DFT results

## the reaction Ir(EtCp)(CO)2* + O* → Ir(cyclo[C(CHCH3)CHCHCHCH])(CO)2* + OH* on Ir(111) precovered with 7.4 O per nm², 1.61 nm² cell
r²SCAN+rVV10//rev-vdW-DF2 results
remark: the same calculation in rev-vdW-DF2 missed its lab check on clean surfaces' barriers
ETS − EIS, with the reactants adsorbed separately as the initial state: 1.15 eV

## reaction NiCp(NO)* + H* → Ni(NO)* + CpH* on Al-terminated NiAl(100)
optB88-vdW//rev-vdW-DF2 results
remark: the same calculation in rev-vdW-DF2 missed its lab check; an adsorbate's ring lies on the surface, and has nearly left its metal; only an estimate, as no saddle converged
ETS − EIS, with the reactants adsorbed separately as the initial state: 2.12 eV